Calculated properties

bare NiSi(010), in the setting Pnma, whose b is the shortest axis, surface Ni atom (bonded to 5 Si, and to B of the adsorbate; 0.1 Å below the adsorbate-free surface's top heavy atom) beside intact adsorbed BH3, coverage 0.89 per nm²
functional: RPBE ΔSCF on r²SCAN+rVV10 geometries
remark: its lab check passed, but had no case like this; the thin slab distorts; the surface is metastable, as it has a lower form
ΔBE(Ni 2p3/2) vs. the substrate peak: -0.59 eV